Calculated properties

rev-vdW-DF2 predicts that the reaction CoO(CH2CHCH2)* → CoO* + CH2CHCH2* on Co(0001) has a Co–C distance in the transition state, breaking bond of 2.92 Å, a ν‡ (magnitude of the imaginary frequency, fixed slab) of 158 cm^-1, a net Bader charge of the adsorbate at the transition state of -1.17 e and a zero-point energy contribution to the forward activation barrier of -0.08 eV. rev-vdW-DF2 predicts that the dissociation step Co(CO)4(a) → Co(CO)3(a) + CO(a) on the Si-terminated CoSi2(111) slab with extra Si preadsorbed at an areal density of 16.1 nm⁻² (surface cell area 1.12 nm²) (remark: the barrier may be too high, as the path starts above the reactants' lowest state) has a Co–C distance in the transition state, breaking bond of 3.03 Å, a ν‡ (magnitude of the imaginary frequency, fixed slab) of 46 cm^-1, a net Bader charge of the adsorbate at the transition state of -0.68 e and a zero-point energy contribution to the forward activation barrier of -0.04 eV. rev-vdW-DF2 gives the Co(CH2CHCH2)(CO)2* fragmentation step giving Co(CO)2* + CH2CHCH2* on a CoSi(100) slab with an Co/Si mixed termination a Co–C distance in the transition state, breaking bond of 2.94 Å, a ν‡ (magnitude of the imaginary frequency, fixed slab) of 60 cm^-1, a net Bader charge of the adsorbate at the transition state of -1.10 e and a zero-point energy contribution to the forward activation barrier of -0.05 eV.